{"formula": "YInN2", "sg": "P4/mmm", "xc": "PBEsol", "volumetric mass density [g/cm^3]": 7.088, "average distance from each atom to its closest neighbor [angstrom]": 2.385}